First-principles data

G0W0@r2SCAN (with r2SCAN's spin-orbit coupling added) predicts that RhSbSe [P213] has a computed direct QP gap (G₀W₀+SOC) of 1.58 eV and a computed G₀W₀+SOC gap difference Eg(direct) − Eg(fundamental) of 0.29 eV.

G0W0@r2SCAN (with r2SCAN's spin-orbit coupling added) predicts that Li2HgSiTe4 [I-4] has a computed direct QP gap (G₀W₀+SOC) of 2.59 eV and a computed G₀W₀+SOC gap difference Eg(direct) − Eg(fundamental) of 0.07 eV.